r²SCAN predicts that an O atom (bonded to 1 Ga and 2 Zn; 3.96 Å from the defect) at interstitial H (charge -1; as H on metal; nearest metals Zn at 1.6 Å, Zn at 1.7 Å, Ga at 3.7 Å, In at 3.8 Å and Zn at 3.9 Å) in low-density amorphous structure of InGaZnO4 at 4.75 grams per cubic centimetre (remark: such values missed their lab check; a learned potential made the glass; usually not the lowest form at this charge; includes a lasting rearrangement of the glass) has a C_Q (e²qQ/h) of ¹⁷O of 5.83 MHz and an EFG tensor asymmetry of 0.30.